DFT results

* beryllium diphosphide in C2/c, substitutional lead on the phosphorus site (site 1 of 5), 1 out of 16: AM05 (remark: doubtful: it includes the strain energy of another functional's geometry) substitution energy E_sub 2.57 eV
* La2Ir4Sn3Sb in C222, substitutional barium on the lanthanum site, 1 out of 6: DFT (PBEsol) substitution energy E_sub 0.91 eV
* In3GaSb4 in Cm, Sn substituting for Sb (site 6 of 8), 1 in 24: DFT (PBEsol) substitution energy E_sub 0.62 eV
* silver tetracyanoborate in P-43m, substitutional fluorine on the carbon site, 1 out of 12: DFT-LDA (remark: doubtful: it includes the strain energy of another functional's geometry) substitution energy E_sub 1.42 eV
* 1T-titanium(IV) selenide, substitutional iridium on the titanium site, 1 out of 9: r2SCAN meta-GGA (remark: doubtful: it includes the strain energy of another functional's geometry) substitution energy E_sub 3.06 eV
* triclinic bismuth orthoniobate, substitutional scandium on the niobium site (site 1 of 2), 1 out of 4: BEEF-vdW (remark: doubtful: it includes the strain energy of another functional's geometry) substitution energy E_sub 1.73 eV
* Cs2GeSb2 in C2/c, substitutional tin on the germanium site, 1 out of 6: DFT (PBEsol) substitution energy E_sub -0.19 eV
* La2PtPd3Al4 in P-4m2, substitutional silicon on the aluminum site (site 2 of 3), 1 out of 16: r2SCAN-L (remark: doubtful: it includes the strain energy of another functional's geometry) substitution energy E_sub 0.06 eV